Task: estimate the r2SCAN meta-GGA result for Cr5Mn4 (I4/mmm).
Answer: mean Bader atomic volume of chromium 13.8 Å³ and mean Bader atomic volume of manganese 14.3 Å³

Q: What does r2SCAN meta-GGA give for LaAu6Zn6 (Immm)?
A: The unscreened Drude plasma frequency ħω_p is 4.87 eV, the lowest of the three principal unscreened plasma energies is 4.26 eV, the lowest plasmon excitation energy is 11.46 eV, the quasi-static Q_LSPR (−ε_1/ε_2) at 633 nm is 0.61, the solar absorptivity of the opaque material is 27 % and the fraction of daylight transmitted by a 10-nm-thick film is 22 %.